Simulation summary

Task: estimate the PBEsol result for O6 Pb2 Ti1 Zr1 (space group P4/mmm, No. 123) (remark: doubtful).
Answer: mean electron effective mass 0.74 electron masses

Task: estimate the PBEsol result for O4 Sn1 Ti1 (space group Cc, No. 9).
Answer: mean electron effective mass 3.87 electron masses